Calculated properties

Compound	Space group	Case	Method	Remark	Result
rhombohedral bismuth telluride	#166	B atom occupying a Te lattice site, occupying the 6c position, with site-to-neighbor distances to 3 Bi and 2 Te averaging 3.36 Å	r²SCAN+rVV10 with HSE06 band edges	this method missed its lab check on levels	zero phonon line (electron capture at charge +4) 0.45 eV
Pt(MeCp)Me3 adsorbed on a free monolayer of WSe2	-	associative (non-dissociative) adsorption at 0.66 nm⁻²	r²SCAN+rVV10	-	deformation energy of the surface 0.00 eV; deformation energy of the adsorbate 0.01 eV; interaction energy of the deformed adsorbate and surface -0.57 eV; nonlocal dispersion term of the adsorption energy -0.47 eV
monoclinic HfO2	P21/c	vacancy of O next to a vacancy of O, on the O site with 4 Hf neighbours at a mean 2.20 Å and the O site with 3 Hf neighbours at a mean 2.08 Å, net spin 0 μB at charge +2 and 1 μB at charge +1, in a metastable form at charge +2	DD-r²SCAN	the pair isn't bound at some charges; such values missed their lab check	emission width at 0 K (electron capture at charge +2) 0.45 eV
the aqueous equilibrium [Fe(C2H3N3)(H2O)5]²⁺ + C2H3N3 ⇌ [Fe(C2H3N3)2(H2O)4]²⁺ + H2O	-	ligand, in any protonation state: 1,2,4-triazole	r²SCAN-D4/SMD//B3LYP-D4 with no outer waters	the same calculation in ωB97M-V/SMD missed its lab check; the method's mean absolute error on like measurements is 10.1 log units	log10 of the binding constant at 25 °C -2.0
aluminum nitride (AlN)	-	Pt atom occupying an Al lattice site, charge +2, spin 1/2, about Cs symmetry, nucleus: Al with 4 N at 1.87 to 1.96 Å, 3.25 Å from the atom with the most spin, mean of 2 alike	DD-PBE0 on HSE06 geometries	-	quadrupole coupling eQVzz/h of ²⁷Al 5.77 MHz; net spin on the atom (in its Voronoi cell) 0.003 electrons
amorphous oxide of In and Ga in the atomic ratio 1:5	-	O atom (bonded to 1 In and 2 Ga; 3.69 Å from the defect) at an O vacancy holding one H (charge -1; as H on metal; the missing O was bonded to 1 In and 2 Ga; nearest metals Ga at 1.8 Å, In at 2.1 Å, Ga at 2.1 Å, Ga at 3.4 Å and Ga at 3.6 Å)	HSE06 on r²SCAN geometries	such values missed their lab check; a learned potential made the glass; metals trap two of the electrons, and in HSE06 such forms are almost never as stable as charge +1	quadrupole coupling C_Q of ¹⁷O 4.98 MHz
hydroxylated α-Al2O3(0001) with a bridging OH density of 15.3 nm⁻²	-	band of the O-H stretch of hydrogen-bonded OH bonded to two Al (one mode per cell) at the reacting site after the step Ru(dmbd)(CO)3 → Ru(dmbd)(CO)2* + CO (dmbd = 2,3-dimethylbutadiene), 1.4 nm² surface cell	r²SCAN+rVV10	such values missed their lab check in r2SCAN+rVV10; the product may have lower forms; rough for a hydrogen-bonded group	anharmonic wavenumber (Morse estimate) 3451 cm-1
gas-phase ion-pair formation e⁻ + SiCl3(hmds) → SiCl2(hmds)⁺ (rearranged) + Cl⁻ + e⁻	-	hmds: bis(trimethylsilyl)amido	ωB97M-V//ωB97X-D3(BJ)	not checked against measurements	thermochemical threshold energy at 0 K 6.58 eV
adsorbed antimony cluster of 4 atoms on single-layer MoSe2	-	lowest-energy structure found, unreacted with the surface	r²SCAN+rVV10	this method missed its lab check	binding energy per atom against isolated adatoms (positive if bound) 2.15 eV; energy to detach one atom as an isolated adatom 3.55 eV; binding energy per atom against free atoms (positive if bound) 2.41 eV; energy to split into adsorbed clusters of 2 and 2 atoms 3.28 eV
amorphous Ga-Zn oxide (Ga:Zn = 1:2)	-	Zn atom (neighbours O at 1.97, 2.02, 2.13 and 2.24 Å; H at 1.64 Å; nearest metal Zn at 2.57 Å; 1.64 Å from the defect) at interstitial H (charge -1; as H on metal; nearest metals Zn at 1.6 Å, Zn at 1.7 Å, Zn at 2.3 Å, Zn at 2.5 Å and Ga at 2.9 Å)	r²SCAN	not checked against measurements; a learned potential made the glass; usually not the lowest form at this charge; without the cell's charged background, about 0.2 eV higher per unit of positive charge; with the core hole its sign may differ	initial-state Zn 1s binding-energy shift (relative to its element's mean in the defect-free film) 0.26 eV; initial-state Zn 1s binding-energy shift (relative to the same atom without the defect) 0.29 eV
clean GaN(10-10) surface	-	N atom (bonded to 2 C, and to Ga of the surface) of intact adsorbed pyridine, surface coverage 1.01 nm⁻²	r²SCAN ΔSCF on r²SCAN+rVV10 geometries	its lab check passed, but had no case like this	initial-state part of the N 1s shift (relative to the substrate's own line) 2.63 eV
amorphous oxide of Ga and Zn in the atomic ratio 2:1	-	O atom (neighbours Ga at 1.85 Å (which has 4 O), Zn at 1.94 Å (4 O), Zn at 2.09 Å (4 O), Zn at 2.14 Å (2 O); 2.93 Å from the defect) at an O vacancy (charge 0; the missing O was bonded to 1 Ga and 2 Zn; nearest metals Zn at 1.3 Å, Ga at 1.8 Å, Zn at 2.8 Å, Ga at 3.0 Å and Zn at 3.1 Å)	r²SCAN with half a core hole	such values missed their lab check; a learned potential made the glass; includes a lasting rearrangement of the glass	shift of the onset of the O K-edge absorption (relative to the same atom without the defect) -0.26 eV; shift of the centroid of the O K-edge absorption (relative to the same atom without the defect) -0.36 eV
SiH3N(CH3)2* dissociation to SiH2N(CH3)2* + H* on the (111) face of Si-terminated CoSi2 carrying 0.7 diisopropyl-diazabutadiene per nm²	-	1.49 nm² cell, iPr-dad: 1,4-diisopropyl-1,4-diazabutadiene	r²SCAN+rVV10//rev-vdW-DF2	the same calculation in rev-vdW-DF2 missed its lab check on clean surfaces' barriers; any barrier to entering the layer is left out; the saddle is mainly another motion than the bond's breaking	energy of the transition state relative to the gas-phase reactant -0.53 eV
amorphous Al2O3 on an amorphous In3GaZn2O8 substrate	-	O atom (bonded to 3 Al at 1.77 to 1.87 Å; 2.5 Å from the defect's centre; 2.7 Å into the amorphous Al2O3 from the interface) at an O vacancy (charge 0; 3.3 Å into the amorphous Al2O3 from the interface) in a stack	PBEsol ΔSCF on HSE06 geometries	atoms' shifts narrowly missed their lab check; one small model of the interface	core-level O 1s binding-energy shift (relative to the same atom without the defect) -0.07 eV; initial-state part of the O 1s shift (relative to the same atom without the defect) 0.35 eV; final-state (screening) part of the O 1s shift (relative to the same atom without the defect) -0.42 eV
mixed adlayer of H2S, SH and H on sphalerite-structure ZnS(110), formed by adsorbing one molecule per top-layer Zn and dissociating a third of the molecules	-	band of the S-H stretch of weakly hydrogen-bonded SH2 bonded to Zn (the 2nd highest in wavenumber of 4 such; one mode per cell), 1.2 nm² surface cell	r²SCAN+rVV10	-	harmonic wavenumber 2404 cm-1; harmonic wavenumber with D in place of H 1727 cm-1
amorphous In-Ga-Zn oxide (In:Ga:Zn = 1:1:4)	-	O atom (bonded to 1 In and 3 Zn; 3.34 Å from the defect) at an O vacancy with one H 3.4 Å away (charge -1; as H on metal; the missing O was bonded to 1 Ga and 2 Zn; the metals nearest to the vacant site are Zn at 1.6 Å, Zn at 1.7 Å, Zn at 2.1 Å, Zn at 2.2 Å and Zn at 3.3 Å)	HSE06 on r²SCAN geometries	such values missed their lab check; a learned potential made the glass; it may ionize in a larger cell; metals trap two of the electrons, and in HSE06 such forms are almost never as stable as charge +1; includes a lasting rearrangement of the glass	quadrupole coupling C_Q of ¹⁷O 2.52 MHz
single Pt adatom at an A step (with a square microfacet) of Ti(0001)	-	-	transition-state theory on PBEsol	the same calculation in r2SCAN+rVV10 missed its lab check on barriers; a lower route may have been missed; the program warned about an electronic state	rate per path of hopping on the terrace (25 °C) 1.6e+07 s⁻¹; rate per path of hopping on the terrace (100 °C) 1.7e+08 s⁻¹; rate per path of hopping on the terrace (250 °C) 2.5e+09 s⁻¹; rate per path of hopping on the terrace (400 °C) 1.1e+10 s⁻¹
V–O bond cleavage in VO(OH)2-OVO(OH)2 (a cluster model of V2O5) by OH⁻ in aqueous solution	-	explicit solvation by 3 extra waters, 1 molar etchant, hydrolytic mechanism	PBE0-D3(BJ)/SMD//B3LYP-D4	this method missed its lab check; includes the metal's uptake of water; the metal may hold too few waters; forms with a further bridge, which can be much lower, were left out	Gibbs energy of the product complex relative to the separated reactants (25 °C) -50.1 kJ/mol
bare Ru(0001)	-	C atom (bonded to 3 H and C; one of 12 alike) of intact adsorbed Hf(OtBu)4, coverage 0.63 per nm²	r²SCAN on r²SCAN+rVV10 geometries	-	Bader charge of C (ground state) 0.02 e; Bader charge of C (with the core hole, counting its charge) -1.11 e; adsorbate's gain of Bader electrons with the core hole (which overstates the charge transfer) 0.49; range of the initial-state C 1s shifts over the like atoms (highest less lowest) 0.86 eV
Al8Mo3	#12	complex of the C interstitial and an Al vacancy, V_Al on Wyckoff 4i with nearest neighbor Al at 2.68 Å, β = 101°	PBEsol + defect scattering theory	not checked against measurements; only the initial slope, as a whole at.% may add far less; may not be converged with the cell's size	residual resistivity in the dilute limit (averaged over directions) 6310 μΩ cm per at.%
4H-SiC	P63mc	S on C's site next to interstitial H, on the quasi-cubic site of C, net spin 0 μB at charge +3 and 1 μB at charge +2	HISS	a lower electronic state was found; it has rearranged away from the named sites; one charge is never the lowest (negative U); the pair isn't bound at some charges; from an extrapolated curve; such values missed their lab check	relaxation energy (charge +2, from the geometry of charge +3) 1.40 eV
nitrogen on the oxygen site near the interface of a-Al2O3 on a-InGaZn4O7	-	5.2 Å from interface 1 in a-Al2O3, coordinated by 3 Al	HISS	one site in one model; a metastable level in HSE06; the same calculation in HSE06 missed its lab check	transition level above valence band of amorphous InGaZn4O7 (+1/0) 2.64 eV; transition level above valence band of amorphous InGaZn4O7 (0/-1) 2.64 eV
thermal (plasma-free) ALD of Ni on Ni(111), NiCl2 + SiH(CH3)3 chemistry	-	doses: 10 Pa for 2 s then 100 Pa for 10 s, with 5 s purges	a mean-field microkinetic model on rev-vdW-DF2 (worse than guessing on published processes)	this model missed its lab check; growth may be false or begin too cold, as the functionals may put it too far downhill; saturation is unsure, as dense layers rebuild the surface; no growth of Ni, with solid C favoured; growth may be false, as a reactant would probably just condense	net Ni growth per cycle (100 °C) 0.00 atoms/nm²; net Ni growth per cycle (200 °C) 0.00 atoms/nm²
sublimation 2 Pr(C2H12B2N)3(s) → Pr2B12C12H72N6(g) (C2H12B2N has SMILES [BH3-][N+]([BH3-])(C)C)	-	1D chain structure, P21/c, 4 f.u. per primitive cell	rev-vdW-DF2	this method missed its lab check on differences between like compounds; this functional's sublimation energies depend on the pseudopotentials	sublimation enthalpy at 298 K 195.0 kJ/mol
the reaction CH3CHC* → CH2CHC* + H* on Al/Cu-terminated θ-CuAl2(101)	-	-	RPBE//rev-vdW-DF2	-	activation barrier from the adsorbed reactant 1.47 eV
molybdenum (Mo)	#229	ordered alloy with Ca substituting for 1 of 16 Mo atoms, neutral Mo15Ca supercell, space group Pm-3m, uniaxial tension along [100], transverse stresses relaxed	PBEsol	-	true tensile stress (at 1% tensile strain) 3.38 GPa; true tensile stress (at 2.5% tensile strain) 8.09 GPa; true tensile stress (at 5% tensile strain) 14.8 GPa; true tensile stress (at 7.5% tensile strain) 20.1 GPa; true tensile stress (at 10% tensile strain) 23.8 GPa; true tensile stress (at 12.5% tensile strain) 25.0 GPa
Co interstitial in a-GeO2	-	charge 0 e, most stable site in each amorphous cell, cell-averaged	HSE06 on r²SCAN geometries	not checked against measurements; a learned potential made the glass	solution energy (against a free Co atom) -3.52 eV
amorphous Ga-Zn oxide (Ga:Zn = 1:1)	-	Zn atom (neighbours O at 1.93, 1.98, 2.23 and 2.36 Å; H at 1.69 Å; nearest metal Zn at 2.74 Å; 1.69 Å from the defect) at interstitial H (charge -1; as H on metal; nearest metals Zn at 1.7 Å, Zn at 1.7 Å, Zn at 2.8 Å, Zn at 3.1 Å and Ga at 3.2 Å)	LAK on r²SCAN geometries	such values missed their lab check; a learned potential made the glass; usually not the lowest form at this charge	quadrupole coupling C_Q of ⁶⁷Zn 23.3 MHz; field-gradient asymmetry η 0.58
1T-PtSe2 (monolayer, free-standing), defect: Cr adatom	-	-	HSE06	the same atoms are lower as another defect; such sites, shapes and spins missed their lab check	net spin moment (charge +1) 5 μB; distance from the Cr atom to its nearest neighbour, Se (charge +1) 2.63 Å; height of the Cr atom above the sheet's outer atomic plane (charge +1) 1.57 Å; Bader charge of the Cr atom (charge +1) 0.83 e; net spin moment (charge 0) 4 μB; distance from the Cr atom to its nearest neighbour, Se (charge 0) 2.42 Å
bare Ge(100), with buckled dimers (p(2×2))	-	Si atom (in Cl3Si; bonded to 3 Cl, and to Ge of the surface) of the adsorbed product of the step SiCl3* → SiCl2* + Cl* (earlier: Si2Cl6 dissociates at its bond to SiCl3; SiCl3 = trichlorosilyl), coverage 0.78 per nm²	HSE06 ΔSCF on r²SCAN+rVV10 geometries	its lab check passed, but had no case like this; the product may have lower forms	core-level Si 2p3/2 binding energy (from the vacuum level of the adsorbate-free surface, calibrated to one measured line) 107.09 eV
hexagonal boron nitride	-	complex of a Be atom occupying a B lattice site and a Be atom occupying a B lattice site, at the measured lattice, charge 0, spin 1, about C1 symmetry, nucleus: N with 1 B at 1.42 Å and 2 Be at 1.59 to 1.60 Å, with the most spin	HSE06	-	principal ¹⁴N hyperfine value (smallest in size) -7.21 MHz; principal ¹⁴N hyperfine value (middle in size) -7.80 MHz; principal ¹⁴N hyperfine value (largest in size) 45.2 MHz; core-polarization part of the isotropic ¹⁴N hyperfine coupling -17.6 MHz
silicon (Si)	-	complex of a substitutional In atom and a substitutional Te atom, energetically preferred configuration in each charge state	HSE06	-	relaxation volume (charge 0) 22.4 Å³; slope of the formation energy with tensile biaxial strain in the (001) plane (charge 0) -172 meV/%; slope of the formation energy with tensile strain under uniaxial stress along [110] (charge 0, minimum over orientations) -104 meV/%; slope of the formation energy with tensile strain under uniaxial stress along [110] (charge 0, maximum over orientations) -58 meV/%